We ran DFT-r2SCAN on interfacial diffusion of Ni at the Rh(111)/β-Si₃N₄(0001) coincidence interface (periodic interface cell with 25:3 surface cells, 30° between the lattices, Si₃N₄ strain 2% × 2%) (remark: this method missed its lab check; an idealized interface) and found that its segregation energy from its most stable site in bulk Rh (negative if bound) is -0.33 eV.
When the reaction Sc(MeCp)3* → Sc(MeCp)2* + (MeCp)* on Al/Sc-terminated Al3Sc(111) precovered with 6.9 CH3 per nm² (2.03 nm² cell) is calculated with harmonic transition-state theory on rev-vdW-DF2 (remark: this method missed its lab check on clean surfaces' barriers; only an estimate, as no saddle converged; may be too fast, as any rise to the separated fragments isn't counted), the log10 of the forward rate constant in s⁻¹ (200 °C) is -7.2, the log10 of the forward rate constant in s⁻¹ (300 °C) is -3.8, the log10 of the forward rate constant in s⁻¹ (400 °C) is -1.4 and the log10 of the reaction probability per collision from the gas (300 °C, if the layer doesn't block it) is -18.0.
We ran r²SCAN+rVV10 on vacancy-compensated Ba-doped ZrO₂ (monoclinic, P21/c) with 6.25% Ba on cation sites and 3.12% vacancies on O sites (in-plane lattice fixed to the polar phase's (001) plane at 0% biaxial strain, most stable orientation of this phase, one Zr₃₀Ba₂O₆₂ special quasirandom structure) (remark: not checked against measurements) and found that its energy relative to the polar Pca21 film is -9.0 meV per formula unit.
We ran binary-encounter-Bethe (BEB) theory on G0W0 levels//ωB97X-D3(BJ) on gaseous XeF (name: xenon monofluoride) (remark: this method missed its lab check) and found that its peak total electron-impact ionization cross section is 5.99 Å².
We ran TASK on an N vacancy near the interface of Si4O5N2 on Si(001) (1.7 Å into the amorphous Si4O5N2 from interface 1, at a site bonded to 3 Si) (remark: one site in one model; the carrier is trapped on other atoms nearby; its rebonding leaves an atom further out short of a bond; not converged with the cell's size; the same calculation in HSE06 missed its lab check) and found that its transition level above valence band of Si (0/-1) is 0.52 eV.
We ran G0W0@ωB97X-D3(BJ)//ωB97X-D3(BJ) on gaseous Co(iPr-amd)2 (name: bis(N,N'-diisopropylacetamidinato)cobalt) (remark: not checked against measurements) and found that its binding energy of occupied level 13 (counted from the highest, with levels of like energy grouped) is 10.6 eV, its binding energy of occupied level 14 (counted from the highest, with levels of like energy grouped) is 10.9 eV, its binding energy of occupied level 15 (counted from the highest, with levels of like energy grouped) is 11.0 eV, its binding energy of occupied level 16 (counted from the highest, with levels of like energy grouped) is 11.7 eV, its binding energy of occupied level 17 (counted from the highest, with levels of like energy grouped) is 11.7 eV and its binding energy of occupied level 18 (counted from the highest, with levels of like energy grouped) is 11.8 eV.
When interstitial Mg in Ta2C in P-3m1 is calculated with DFT-r2SCAN (remark: not checked against measurements), the solution energy (against bulk Mg) is 7.32 eV.
We ran HSE06 on r²SCAN geometries on a Zn atom (bonded to 4 O; 3.47 Å from the defect) at an O vacancy holding one H (charge -1; as H on metal; the missing O was bonded to 3 Ga; nearest metals Ga at 1.2 Å, Ga at 1.8 Å, Ga at 2.8 Å, Ga at 2.9 Å and Zn at 3.5 Å) in amorphous Ga-Zn mixed oxide with a molar Ga-to-Zn ratio of 2:1 (remark: such values missed their lab check; a learned potential made the glass; metals trap two of the electrons) and found that its quadrupole coupling C_Q of ⁶⁷Zn is 25.3 MHz.